Computed values

Calculations on a neutral Mg vacancy defect (Vac_Mg) (next to 12 Mg) in hexagonal AlCuMg14 (P-6m2, No. 187) (cell size N_atoms = 48) with HSE06 hybrid DFT yield a DOS within ~0.4 eV of E_F of 0.300 states/eV per atom.